## WNaO3 in Pm-3m, no. 221, neutral oxygen vacancy, O-rich
r2SCAN meta-GGA results
formation enthalpy: 6.34 eV

## Pd5HfSi in P4/mmm, no. 123
r2SCAN meta-GGA results
bulk modulus B: 189 GPa